Computed values

Bi2TeO6 (space group P21/c), interstitial Te, in equilibrium with the phases into which the crystal would decompose
functional: r²SCAN with HSE06 band edges
remark: further charges may be stable
formation energy with Fermi level in mid gap: 4.90 eV